Computed values

compound	case	functional	remark	result
Zn on Hf's site near the interface of amorphous HfO2 on amorphous InGa3Zn2O8	1.0 Å into the amorphous HfO2 from interface 1, at a site bonded to 5 O	HSE06	one site in one model; a metastable level; not converged with the cell's size; this method missed its lab check; includes rebonding	vertical CTL (-1 → -2) referenced to the VBM of a-InGa₃Zn₂O₈ 3.53 eV; E_relax after vertical transition (-1 → -2) 2.08 eV; mass-weighted displacement ΔQ between charge states -1 and -2 10.4 amu^½ Å
In_i near the a-Al₂O₃/a-InGa₃Zn₂O₈ interface	2.8 Å into the amorphous InGa3Zn2O8 from interface 1, bonded to 6 O at charge +3, bonded to 1 Ga + 3 O at charge +1	HSE06	one site in one model; one charge is only metastable; the glass itself may hold the carrier; includes a wider rearrangement of the stack; not converged with the cell's size; this method missed its lab check; includes rebonding	vertical CTL (+2 → +3) referenced to the VBM of a-InGa₃Zn₂O₈ 1.66 eV; E_relax after vertical transition (+2 → +3) 1.32 eV; mass-weighted displacement ΔQ between charge states +3 and +2 14.4 amu^½ Å